Computed values

When Al$_{2}$GaInO$_{6}$ in Cm is calculated with GGA-PBEsol, the formation energy is -2.29 eV per atom.